DFT results

With DFT-r2SCAN, we obtain for Co5PdPt6 (Cmmm) a formation energy per atom of -0.13 eV per atom.
With DFT-r2SCAN, we obtain for ZrPdPt4 (Cmcm) a formation energy per atom of -0.76 eV per atom.
With DFT-r2SCAN, we obtain for Ba2Co4Si5 (Cmcm) a formation energy per atom of -0.39 eV per atom.
Calculations on GaVO4 (I-4) with DFT-r2SCAN yield a formation energy per atom of -2.29 eV per atom.